At the PBEsol level, ZnTl2SnAs4 (zinc thallium tin arsenide) (space group I-42m, tetragonal) (lattice parameters set to ZnTl2SnP4 values) (remark: without LO-TO splitting) shows a highest-frequency Γ mode without LO–TO splitting of 267 1/cm.
According to HSE06, Ti6C (titanium carbide) (space group Cmmm, orthorhombic) (lattice parameters set to Ti6O values) has an average DOS within approximately ±0.2 eV of the Fermi level of 0.535 states/eV per atom.
According to PBEsol, Al4PAs2Sb (space group R3m) has a heat of formation of -0.34 eV/atom.
In the lab, unstrained NbC (Fm-3m) shows an electron–phonon coupling constant of 0.72. At the r2SCAN level, rock salt NbC (+2% (110) biaxial strain, out-of-plane dimension fixed) (remark: doubtful) shows an electron-phonon mass enhancement parameter λ of 1.363 and an electron mean free path λ (300 K) of 2.167 nm.
At the r2SCAN level, GaSnSb (gallium tin antimonide) (space group P-3m1, trigonal) shows a mean atomic volume of 31.3 Å³/atom.
At the r2SCAN level, MgPbGeO4 (space group Pmc21) shows a mean atomic volume of 12.9 Å³/atom.
According to r²SCAN+rVV10, intermetallic YZrNi4Al2 (space group P-6m2, hexagonal) has a mean atomic volume of 15.3 Å³/atom.
At the r2SCAN level, Cs2Rb2KNa3S4 (space group Fmm2, orthorhombic) shows a mean atomic volume of 30.7 Å³/atom.
According to PET-OMat-S (machine-learned potential), intermetallic Gd3RhZn2 (space group P4/mmm, tetragonal) has an elastic stiffness coefficient c44 of 17.55 GPa, a ν_VRH of 0.356, a polycrystalline longitudinal sound velocity of 3.190 km/s, a transverse sound velocity v_t of the polycrystalline aggregate of 1.509 km/s and a Θ_D (elastic) of 178.4 K.
At the PBEsol level, intermetallic LaSc4 (space group I4/mmm, tetragonal) (uniaxial strain ∥ [001]: +2.4%) shows a mean atomic volume of 25.8 Å³/atom.
At the PBEsol level, Pd6Te3Se (space group R3, rhombohedral) shows a heat of formation of -0.36 eV/atom.
According to HSE06, Ge7Sb (space group R3m) has a heat of formation of 0.34 eV/atom.